According to r²SCAN, CsHSO4 (caesium hydrogen sulphate) (P2_1/c, #14) (remark: without LO-TO splitting) has an ω_max(Γ) of 3014 1/cm.

According to r2SCAN+rVV10, Cs2MgCl4 (Pnma, #62) (remark: without LO-TO splitting) has an ω_max(Γ) of 398 1/cm.